Calculated properties

crystal  space group  functional  remark  electron effective mass [electron masses]
monoclinic Cs2KTlF4 (cesium potassium thallium fluoride)  Cm, no. 8  PBEsol  -  0.74
NaRb2TlCl6  R-3  HISS  -  0.59
rhombohedral Ba2AuN (barium gold nitride)  R-3m, no. 166  PBEsol  -  0.20
MgPdO3  P6322  PBEsol  doubtful  1.62
KCuC2  P4/mmm  PBEsol  -  0.53
SrGa2S4  I422  HSE06  -  0.42
monoclinic RbKAuSb (rubidium potassium gold antimonide)  P21/m, no. 11  PBEsol  -  0.32
triclinic Ag4SSe7Si2Zn2  P1, no. 1  PBEsol  -  0.11
trigonal Cl6NaRbTe  P312, no. 149  HSE06  -  1.65
Rh4S3OCl4  P3m1  PBEsol  -  1.19
monoclinic AlBr4Cl2Lu  C2, no. 5  r2SCAN+D3(BJ)-ATM+SOC  doubtful  0.81
orthorhombic SrZn2O3 (strontium zinc oxide)  Immm, no. 71  LMBJ  -  0.40
half-Heusler AsCoTi  -  LDA  -  0.98
tetragonal CGe2Pt3Ti3  I-4m2, no. 119  mBJ  -  0.46
NaBiZr2O6  Imm2  r2SCAN  doubtful  0.74
monoclinic AsB4NP2  Cm, no. 8  PBEsol  doubtful: the gap is so narrow that the bands may be inverted  0.37
rhombohedral YGaO3 (yttrium gallium oxide)  R-3c, no. 167  PBEsol  -  0.52
hexagonal KBeAs (potassium beryllium arsenide)  P-6m2, no. 187  PBEsol  -  0.47
AgAl3As2Te2  P-4m2  r2SCAN+D3(BJ)  -  0.39
rhombohedral HgILiSe  R3m, no. 160  HSE06  -  0.09
HgZnSSe  Cm  r2SCAN  -  0.08
tetragonal YScV2O8 (yttrium scandium vanadium oxide)  I-4, no. 82  mBJ  -  2.65
orthorhombic ScGaAl2N4 (scandium gallium aluminum nitride)  Pmm2, no. 25  LDA  -  0.52
CsKAuBi  Ama2  r2SCAN  -  0.23